Computed values

the gas-phase silylation Ru(acac)2(CO)2 + Si2H6 → Ru(SiH3)(acac)(CO)2 + SiH3OC(CH3)(CHC(CH3)(O)), acac: acetylacetonate | ωB97X-D3(BJ) | r(Ru–O) of the reacting bond in the first reactant 2.05 Å | Mayer bond order of the first reactant's reacting ruthenium–oxygen bond 0.96 | first reactant's Hirshfeld charge on ruthenium 0.45 e | length of the reacting Si–Si bond in the second reactant 2.33 Å | Si–Si Mayer BO (reacting bond of reactant 2) 0.95 | second reactant's Hirshfeld charge on the reaction-site silicon atom 0.2 e
single O atom inserted into amorphous Ta₃₆Si₁₄N₅₀, in one cell, at the most stable site, with nearby atoms Si 1.66, Ta 1.99, Ta 2.14 Å away, without zero-point energy | PBEsol on rescaled r2SCAN geometries (remark: not checked against measurements; a learned potential made the glass) | incorporation energy per atom at the most stable site (triplet O₂ gas reference) -4.46 eV
4H-carborundum, tungsten interstitial defect (Wᵢ), 4H polytype, charge 0, atom: Si with 4 C at 1.78 to 1.88 Å, 4.0 Å from the defect | r2SCAN ΔSCF (remark: such values missed their lab check; the frozen core may make Si's shifts 10 to 20% too large) | Si 2p core-level shift relative to the same site in the perfect crystal -0.24 eV | Si 2p XPS chemical shift vs. the mean of all silicon sites in the defect-free crystal -0.25 eV | Si 2p BE shift due to initial-state effects, relative to the same lattice site in the pristine bulk -0.21 eV | screening contribution to the Si 2p binding-energy shift with respect to the corresponding site in the pristine crystal -0.03 eV
the first intermediate in the aqueous cleavage of the Si-Si bond of Si(OSiH3)3-SiH3 (a cluster model of silicon under its native oxide) by HF, 3 further explicit waters, etchant at 1 mol/L, associative path; at this point: adduct | ωB97M-V/SMD//B3LYP-D4 | Si(central)–Si(leaving) Wiberg index 0.88 | IAO atomic charge at the Si centre 1.53 e | IAO charge on the leaving Si 0.29 e | WBI of the newly formed Si–F bond 0.45
wurtzite AlN co-doped with Mg (25% of cation sites) and Ta (12.5% of cation sites), (0001) film at +1% biaxial strain, one quasi-random Al30Mg12Ta6N48 cell | r2SCAN+rVV10 | volume/cation 22.86 Å³ | c/a 1.538 | u_avg (wurtzite internal parameter) 0.3910 | half the trace of the in-plane stress tensor (tensile positive) 3.1 GPa
N on O's site in amorphous In-Ga oxide (In:Ga = 2:1), at an O site originally bonded to Ga at 1.92 Å, Ga at 1.93 Å, In at 2.12 Å, In at 2.17 Å | DD-PBE0 (remark: a learned potential made the glass; not checked against measurements, and a related check on crystals missed; one site in one model) | reaction energy ΔE for V_O (charge 0) + ½N₂ → filled site (charge -1) with E_F at the conduction band minimum (negative if favourable) -0.52 eV | reaction energy ΔE for V_O (charge +2) + ½N₂ → filled site (charge -1) with E_F at the conduction band minimum (negative if favourable) -0.66 eV
CH₂C_ads → CHC_ads + H_ads on silicon-terminated TiSi₂(111) with the C54 structure | rev-vdW-DF2 | d(C–H) at the transition state for the bond being cleaved 1.64 Å | rigid-slab imaginary frequency at the first-order saddle point, given as a positive number 916 1/cm | net atomic Bader charges summed over the adsorbate in the transition state -2.17 e | zero-point energy contribution to the forward activation barrier -0.17 eV
β-trisilicon tetranitride, arsenic substitutional on silicon (As_Si), net spin 1 μB at charge -2 and 0 μB at charge -3 | HSE06 hybrid DFT (remark: it has rearranged away from the named sites; one charge is never the lowest (negative U); such values missed their lab check) | E(q = -2, R_eq of q = -3) − E(q = -2, R_eq of q = -2) 1.19 eV | Huang–Rhys factor S for relaxation in charge state -2 from the geometry of charge state -3 30 | ħω_eff, charge state q = -2, along the -2/-3 configuration coordinate 35 meV | E(q = -3, R_eq of q = -2) − E(q = -3, R_eq of q = -3) 1.13 eV | Huang–Rhys factor S for relaxation in charge state -3 from the geometry of charge state -2 29 | ħω_eff, charge state q = -3, along the -2/-3 configuration coordinate 34 meV
gaseous ScCl3(NCMe), name: (acetonitrile)trichloroscandium | ωB97M-V//ωB97X-D3(BJ) | C 2p AO contribution to the excess-electron MO (optimized anion) 36 % | N 2p AO contribution to the excess-electron MO (optimized anion) 31 % | C 2s AO contribution to the excess-electron MO (optimized anion) 10 % | Sc 3d AO contribution to the excess-electron MO (optimized anion) 9 % | added-electron orbital character not attributable to occupied free-atom shells (geometry-optimized anion) 8 % | RMS radius of the excess-electron orbital in the relaxed anion 1.9 Å
amorphous In-Zn oxide (In:Zn = 1:1), H atom (neighbours In at 1.80 Å (which has 4 O); nearest O at 2.47 and 2.69 Å) at interstitial H (charge -1; as H on metal; nearest metals In at 1.8 Å, Zn at 2.3 Å, Zn at 2.7 Å, Zn at 2.9 Å and Zn at 3.0 Å) | r2SCAN meta-GGA (remark: such values missed their lab check, which had only other elements; a learned potential made the glass; usually not the lowest form at this charge; includes a lasting rearrangement of the glass) | quadrupolar coupling C_Q(²H) 0.050 MHz | EFG tensor asymmetry 0.02
unsupported (0001) slab of corundum-type α-Al₂O₃ (space group R3̄c) containing 8 cation layers, indexed on a 4.8 × 4.8 × 13.0 Å cell, with 1 HCl taken up on each face per 20 Å² cell | r2SCAN+rVV10 (remark: not checked against measurements) | mean cation–chlorine bond length for 1-fold coordinated surface chlorine 2.09 Å | average Bader charge of surface Cl bonded to 1 cation -0.80 e | ⟨d_M–O⟩ for surface μ_3-O 1.80 Å | Bader partial charge averaged over surface oxygen atoms bridging 3 cations -1.66 e | mean cation–OH bond distance for 3-fold coordinated OH at the surface 1.96 Å | mean QTAIM charge of surface OH with 3 nearest-neighbour cations -0.87 e
gaseous Mo(NMe2)4⁺, doublet, cation of: tetrakis(dimethylamido)molybdenum | ωB97X-D3(BJ) | Mo Hirshfeld charge 0.83 e | charge per NMe2 ligand (Hirshfeld) 0.04 e | integrated spin density on the Mo atom (Hirshfeld partitioning) 0.86 | spin population on each dimethylamido group from Hirshfeld partitioning 0.03
YPd2Si2 (I4/mmm) | r2SCAN + Boltzmann transport (remark: this method missed its lab check) | electron mean free path λ along a at 295 K, from the ρλ product and the phonon-limited resistivity 7.18 nm | electron mean free path λ along c at 295 K, from the ρλ product and the phonon-limited resistivity 8.80 nm | current-weighted average electronic mean free path in the a direction at 295 K 8.28 nm | electron mean free path along [001], weighted by contribution to the current, at 295 K 9.48 nm
Si dangling bond back-bonded to three C atoms near the Al₂O₃/4H-SiC(0001) interface, 0.9 Å into the 4H-SiC from interface 1, the Si face, (0001), of 4H-SiC against Al2O3 | TASK (remark: one site in one model; the same calculation in HSE06 failed its lab check) | disproportionation energy U_eff for 2 D^q → D^(q+1) + D^(q−1), q = 0 0.92 eV
interstitial N at the coincidence interface of Si-terminated CoSi2(111) with Si-terminated 3C-SiC(111), one solute atom per 1.10 nm², matched at 9:13 surface cells, rotated by 13.9°, SiC strained by 1.5% and 1.5% | DFT (PBEsol) (remark: not checked against measurements; an idealized interface, with no sites tried inside the SiC) | ground-state-site segregation energy from an interstitial site in bulk CoSi₂ (negative if energetically favourable) -2.13 eV
zinc monoxide (ZnO), rhenium substitutional on zinc (Re_Zn) | HSE06 hybrid DFT | FWHM at 300 K of the luminescence from hole capture by a centre of charge +2 0.60 eV
amorphous Ga2O3, Ga atom (neighbours O at 1.83, 1.85, 1.86 and 1.87 Å; nearest metal Ga at 3.09 Å; 4.55 Å from the defect) at an O vacancy (charge +1; the missing O was bonded to 3 Ga; nearest metals Ga at 1.6 Å, Ga at 1.9 Å, Ga at 2.3 Å, Ga at 3.0 Å and Ga at 3.7 Å) | LAK on r2SCAN geometries (remark: a learned potential made the glass; this form is never the stable one in HSE06) | N_s↑ − N_s↓ in the atom's PAW sphere 0.002 electrons | n_p↑ − n_p↓ within the atomic PAW sphere 0.003 electrons | local d spin magnetization in the PAW sphere 0.002 electrons
clean W(110) vs. amorphous HfO₂ with 6.7 OH/nm², initial uptake of tetrakis(dimethylamido)hafnium after the inhibitor N,N-dimethylaniline (100 Pa; a full layer wherever it stays), precursor at 10 Pa | transition-state theory on r2SCAN+rVV10 (no better than guessing on published processes) (remark: this method missed its lab check on sticking probabilities; first steps on ideal surfaces, not a film's selectivity; one patch of a glass that a learned potential made; this approach missed its lab check on selectivity; uptake on W(110) is rough) | log10(R_W(110)/R_HfO₂) for uptake at 150 °C -15.0 | log10(R_W(110)/R_HfO₂) for uptake at 250 °C -14.2 | log10(R_W(110)/R_HfO₂) for uptake at 350 °C -13.6
low quartz (silicon(IV) oxide), osmium substitutional on silicon (Os_Si), net spin 2 μB at charge +2 and 1 μB at charge +1 | HSE06 hybrid DFT (remark: the spin is unsure; such values missed their lab check) | emission linewidth at 0 K for electron capture by the +2 charge state 0.59 eV
regular Si-Si bond near the interface of SiO2 on relaxed Si0.25Ge0.75(001), 0.7 Å into the Si0.25Ge0.75 from interface 2, total charge +1, reaction: Si-H-Si → Si-Si + H on a nearby anion | HSE06 hybrid DFT (remark: one path at one site in one model; not checked against measurements) | forward activation energy 1.85 eV
monoclinic hafnium(IV) oxide, silver interstitial defect (Agᵢ), in the lowest form on its migration path | r2SCAN meta-GGA (remark: a rival form or path lies close; not checked against measurements) | P_min (q = +1, E_F at VBM), lowest principal value of the elastic dipole tensor P_ij (P > 0 for expansion) 8.3 eV | intermediate principal value of the elastic dipole tensor (positive = expansive) for charge state +1, Fermi level at the VBM 15.5 eV | highest elastic dipole principal value for the defect with charge +1, Fermi level at the top of the valence band (expansion positive) 19.0 eV
tungsten silicide (WSi₂) (I4/mmm, tetragonal), randomly distributed C interstitials, 3.2 per 100 lattice sites | DFT (PBEsol) (remark: the interstitials may not be on their most stable site) | root mean square deviation (RMSD) of atomic positions from the lattice sites 0.09 Å | largest principal strain against the perfect crystal at equal volume (in any cell, uncertain by up to 2 points) 1.0 % | mean coordination number (CN) of an interstitial with Si atoms 3.1 | mean coordination number (CN) of an interstitial with W atoms 2
elemental silicon (Si) (Fd3̄m, cubic), ordered alloy with Sb substituting for 1 of 16 Si atoms, neutral Si15Sb cell of symmetry F-43m, in shear on (111) along [11-2], other stresses relaxed | RPBE (remark: not checked against measurements; another distortion may set in much earlier; earlier instabilities weren't tested) | ideal shear strength (ISS) taken as the first peak in true stress 6.60 GPa | engineering shear strain γ at the ideal shear strength 31.5 % | relative change in ideal shear strength τ_max vs. the pure host -15.4 %
gaseous PMe2(SMe), name: (methanethiolato)dimethylphosphine | binary-encounter-Bethe (BEB) theory on Hartree-Fock orbitals with an ωB97M-V threshold (remark: not checked against measurements) | maximum total electron ionization cross section σ_max 16.2 Å² | electron kinetic energy at the ionisation cross-section peak (E_peak) 67 eV